Compound, Symmetry, Functional, K_0 [GPa]
Cl5 Nb1 Rb2 S1, I4mm, r²SCAN+rVV10, 19